magnesium aluminium oxide spinel in No. 227 was studied in r2SCAN, where its total magnetic moment per atom equals 0.0 μB/atom. Within PBE, α-Zn$_{2}$BaAs$_{2}$ in No. 62 is found to have a total magnetic moment per atom of 0.0 μB/atom. LaTaO4 in I41/a was studied in HSE06, where its total magnetic moment per atom equals 0.0 μB/atom. Within r2SCAN+D4, molybdenum oxide trifluoride in No. 107 is found to have a total magnetic moment per atom of 0.0 μB/atom.